pristine am-HfO2 surface, surface Hf atom (bonded to 5 O; 1.9 Å below the surface's top heavy atom; one of 3 alike) by HSE06 ΔSCF on r2SCAN+rVV10 geometries (remark: its lab check passed, but had no case like this; one small patch, and a learned potential made the glass; less sure for a transition metal in a compound) => Hf 4f7/2 BE shift from the substrate signal 0.17 eV
bare (0001) face of ruthenium, reaction HfCp(OMe)3 → Hf(C5H5)(OMe)2* + OMe* (HfCp(OMe)3 = (cyclopentadienyl)trimethoxohafnium), 1.01 nm² surface unit cell by rev-vdW-DF2//r2SCAN+rVV10 (remark: not checked against measurements) => reaction energy from the separated reactants to the adsorbed products, with the surface annealed -2.25 eV
the aqueous oxidation of the Ge-Si bond of GeH2(SiH3)-SiH3 (a cluster model of SiGe) by H2O2 with NH3, 3 further explicit waters, etchant at 1 mol/L, its parts already together, multistep oxidation by B3LYP-D4/C-PCM (remark: this method missed its lab check; the vibrations don't confirm a saddle; ωB97M-V's barriers for Ge and SiGe are far above those from measured etch rates) => free energy difference at 25 °C between the two points that fix the ωB97M-V barrier (upper minus lower) 92.8 kJ/mol
2H-MoSe2 (space group P63/mmc) with P replacing 2.08% of the Se atoms (6.7×10²⁰ cm⁻³), bulk layered crystal, periodic array of neutral dopants, at the undoped r2SCAN+rVV10 lattice, site symmetry 3m by r2SCAN+rVV10 (remark: not checked against measurements; the moment in the relaxation may come from a coarse k-mesh) => total magnetization per dopant atom 0.10 μ_B
Σ61 (954)[-111] symmetric tilt grain boundary in bcc W by RPBE (remark: the same calculation in r2SCAN missed its lab check) => grain boundary energy per unit area 1.721 J/m²
4H-silicon carbide (P6_3mc), P-vacancy pair (P(Si)–v(C)), 4H polytype, charge +2, spin 1/2, on the quasi-cubic site of C and the quasi-cubic site of Si, about C3v symmetry, nucleus: Si with 4 C at 1.88 to 1.89 Å, 4.43 Å from the atom with the most spin, mean of 3 alike by r2SCAN on HSE06 geometries => site spin magnetisation (Voronoi-cell integration) 0.002 electrons
diamond cubic silicon, Ga-vacancy pair (Ga(Si)–v(Si)), charge 0, spin 1/2, about Cs symmetry, nucleus: Ga with 3 Si at 2.37 to 2.38 Å, part of the defect, 4.06 Å from the atom with the most spin by HSE06 => site spin magnetisation (Voronoi-cell integration) 0.002 electrons, integrated d spin density inside the atomic PAW sphere 0.002 electrons
the reaction RhCl(PF3)2* + Al* → Rh(PF3)2* + AlCl* on Rh(111) by harmonic transition-state theory on r2SCAN+rVV10//rev-vdW-DF2 (remark: the same calculation in rev-vdW-DF2 missed its lab check on barriers; a lower minimum than the products' lies just after the saddle; the slab's lower magnetic state isn't used) => log10 of the reverse reaction rate per site in s⁻¹ at unit coverages and 300 °C 5.8
bare (111) face of copper, trihydrido(trimethylamine)aluminium adsorbed, 0.88 nm² surface unit cell by r2SCAN+rVV10 => μ_cell(after adsorption) − μ_cell(before adsorption), positive for the positive end outward 0.94 e Å, ΔΦ -1.93 eV, ZPE correction to the adsorption energy 0.01 eV, entropy of adsorption in the harmonic approximation at 250 °C and 1 bar -170 J/(mol K)
tetragonal (P42/nmc) ZrO2 with Er on 12.5% of the cation sites and compensating vacancies on 3.12% of the O sites, stress-free, one quasi-random Zr28Er4O62 cell by r2SCAN+rVV10 (remark: not checked against measurements) => arithmetic mean of the Voigt and Reuss bulk moduli 193 GPa, Hill-averaged shear modulus 72 GPa
Ta((CH3)3CN)(HN(CH3)2)(N(CH3)2)(NH2) adsorbed on N-terminated ε-TaN(10-11) by rev-vdW-DF2 => net charge of the adsorbed species by Bader analysis -0.39 e, ΔΦ upon adsorption (1 adsorbate per 1.96 nm²) -1.00 eV, highest harmonic vibrational frequency of the adsorbate 3476 cm-1
Σ5 (430)/(100)[001] asymmetric tilt grain boundary in fluorite CoSi2 by PBEsol (remark: not checked against measurements; may include another fault beside the boundary; a lower structure may exist) => grain boundary energy per unit area 0.952 J/m²
wz-Ga0.75Sc0.25N with a cation-site B concentration of 2.08%, zero stress, one Ga35Sc12BN48 special quasirandom structure (SQS), single-domain by r2SCAN+rVV10 (remark: not checked against measurements) => stress-form piezoelectric constant (e33) 1.53 C m⁻², stress-form piezoelectric constant (e31) -0.53 C m⁻², stress-form piezoelectric constant (e15) -0.25 C m⁻², effective piezoelectric stress coefficient e31,f of a clamped film -1.23 C m⁻²
amorphous Si2N2O, one Ne atom, at one cell's lowest site, centred 2.45 Å from the nearest atom of the undisturbed glass, closest contact Ne to O 2.51 Å by r2SCAN on r2SCAN+rVV10 geometries (remark: not checked against measurements; a learned potential made the glass) => dissolution energy (referenced to the free gas, negative if favorable) 0.20 eV
ZB gallium arsenide, Sb-for-Ga substitution (Sb(Ga)), zero net charge by r2SCAN + T-matrix (remark: not checked against measurements; rough, as its electronic state depends on the k-points) => ν_res for phonon scattering 0.87 THz
β-Si3N4(0001) surface with 6.0 NH2 and 6.0 NH groups per nm², C atom (in C5H7O2, which has no bond to the surface; bonded to O and 2 C; one of 2 alike) of reacted acetylacetone (enol) (split into C5H7O2 (with no bond to the surface) and H (on N)), surface coverage 0.67 nm⁻² by r2SCAN on r2SCAN+rVV10 geometries (remark: other products may be lower) => Bader charge on C in the ground state 0.83 e, atoms-in-molecules (AIM) charge on C with the core vacancy present and its charge counted -0.29 e, increase in the adsorbate's Bader electron population with the core hole (an overestimate of the charge transfer) 0.10
the gas-phase dissociative electron attachment e⁻ + GaCl2(NMe2) → GaCl(NMe2)⁻ + Cl by B2GP-PLYP-D3(BJ)//ωB97X-D3(BJ) (remark: not checked against measurements) => thermochemical threshold at 0 K 2.04 eV
m-ZrO2 (111) slab in vacuum (P21/c, 5 cation layers), each surface carrying 2 added H2O per 49 Å² by one-shot HSE06 on r2SCAN+rVV10 orbitals and geometries (remark: not checked against measurements; sensitive to the arrangement of H; the k-mesh can miss a band edge) => ionisation energy (mean of both faces) 7.57 eV, electron affinity E_vac − E_C (avg. of both sides) 2.11 eV, calculated energy band gap (counting any surface states) 5.46 eV
the gas-phase dissociation AlH2(NEtMe2) → AlH(NEtMe2) + H by CCSD(T)//ωB97X-D3(BJ) (remark: not checked against measurements) => bond dissociation energy at 0 K 2.49 eV
O-site H (H_O) in a low-density amorphous InGaZnO4 model (5.24 g/cm³), average over sites by HSE06 (relaxed in HSE06) + transition-state theory with r2SCAN prefactors (remark: a learned potential made the glass; not checked against measurements) => log10 k_hop(100 °C) in s⁻¹, minimum-E_a transfer of H from a metal cation to a lattice oxygen giving OH, charge state +1 -3.5, log10 k_hop(250 °C) in s⁻¹, minimum-E_a transfer of H from a metal cation to a lattice oxygen giving OH, charge state +1 1.3, log10 k_hop(400 °C) in s⁻¹, minimum-E_a transfer of H from a metal cation to a lattice oxygen giving OH, charge state +1 4.0
amorphous mixed oxide of indium, gallium and zinc in the atomic proportions 3:1:1, In atom (bonded to 5 O at 2.07 to 2.32 Å), melt-quench model no. 2, without defects by HSE06 on r2SCAN geometries (remark: such values missed their lab check, which had only other elements; a learned potential made the glass) => QCC C_Q for In-115 210 MHz
gaseous SnMe2I2, name: diiododimethyltin by CCSD(T)//ωB97X-D3(BJ) (remark: not checked against measurements; probably a little low, as the bonds to iodine come out too short) => vertical detachment energy of the anion 2.59 eV
RuAl (Pm-3m), free-standing 0.58 nm diameter [100] nanowire, 6 atoms per repeat, as Al3Ru3 by PBEsol on rescaled r2SCAN geometries (remark: not checked against measurements) => energy per atom relative to the bulk crystal at 0 K 1.673 eV per atom, effective surface energy γ_eff at 0 K (excess energy per nominal area) 2.96 J/m²
amorphous SiO2 with an OH coverage of 4.1 nm⁻², etch step (*O)3Si(OH) + HF(g) + NH3(g) → (*O)3SiF + H2O(g) + NH3(g) (HF replacing OH, with NH3 as the proton's relay), starting geometry around one Si atom: Si-O bonds of 1.59, 1.61, 1.64 and 1.65 Å, in a cell of 1.45 nm² by r2SCAN+rVV10 (remark: one patch of a glass that a learned potential made; one site of one small amorphous model; the saddle covers only part of the step; the surface is metastable, as it has a lower form) => ZPE correction to the activation energy from the adsorbed state 0.01 eV, difference in zero-point vibrational energy between the transition state and the separated reactants 0.18 eV
the reaction SiHCH2CHCH2* → CH2CHCH2* + SiH* on Si-terminated NiSi2(111) by harmonic transition-state theory on r2SCAN+rVV10//rev-vdW-DF2 (remark: the same calculation in rev-vdW-DF2 missed its lab check on barriers; no saddle, as the path falls straight to the products) => log10 of the forward rate constant in s⁻¹ at 200 °C 6.6, log10 of the forward rate constant in s⁻¹ at 300 °C 7.9, log10 of the forward rate constant in s⁻¹ at 400 °C 8.9, log10 of the reverse reaction rate per site in s⁻¹ at unit coverages and 300 °C 11.7
gaseous Mo(Me-amd)⁻, septet, anion of: (N,N'-dimethylacetamidinato)molybdenum by PBE0-D3(BJ)//ωB97X-D3(BJ) (remark: the triplet is spin-contaminated, so the true gap may differ much; a ground state's spin is unsure) => electronic energy of the triplet relative to the septet 0.69 eV
aqueous-phase [Ta(HCO3)(OH)4(H2O)], octahedral, singlet, ligand bound by 1 O, protonated at O; ligand, in any protonation state: carbonate by ωB97M-V/SMD//B3LYP-D4 with 12 explicit outer waters => total IAO charge on the outer water molecules 0.18 e
CHCCHCCF2* → CCCHCCF2* + H* on the Al-terminated θ-CuAl2(001) surface by rev-vdW-DF2 (remark: not checked against measurements) => ΔE_r (each adsorbed species calculated separately) 0.49 eV
gas-phase reaction P(NEt2)3 + H2O → P(NEt2)2(OH) + HNEt2 by CCSD(T)//PBE0-D3(BJ) (remark: not checked against measurements) => ΔH(298 K) of reaction -20.5 kJ/mol
S vacancy near the interface of a-HfO2 on ML WS2, 1.5 Å deep in single-layer WS2 (interface 1), W-coordinated site, CN = 3 by HSE06+D3(BJ) (remark: one site in one model; one charge is only metastable; this method missed its lab check) => E_t − E_V (-1/-2, ML WS2) 2.16 eV, transition level below conduction band of monolayer WS2 (-1/-2) -0.09 eV, (-1/-2) charge transition level above the a-HfO2 VBM 3.41 eV, trap depth below the conduction band of amorphous HfO2, -1/-2 transition 2.14 eV
ZrB2 (P6/mmm), Cu on B's site, rich limits set by the pure elements or spontaneous vacancies, ignoring other compounds by PBEsol on r2SCAN geometries (remark: not checked against measurements; may not be converged with the cell's size) => solution energy of Cu under Zr-rich conditions, relative to bulk Cu 0.89 eV, solution energy of Cu under B-rich conditions, relative to bulk Cu 2.51 eV
single gas-phase pair of neutral He and Si atoms, lowest electronic state found, classical scattering, repulsive part of the potential, vs. center-of-mass energy by scalar-relativistic PBE0 (remark: not checked against measurements) => MTCS at 100 eV 1.11 Å², MTCS at 300 eV 0.484 Å², MTCS at 1000 eV 0.144 Å², MTCS at 3000 eV 0.0413 Å²